First-principles data

FeNi, (001) thin film, film thickness ca. 9 Å, Miller–Bravais indices {10-10} in the hexagonal parent, Ru substitution at the outermost Fe positions by PBEsol -> vacuum work function 5.0 eV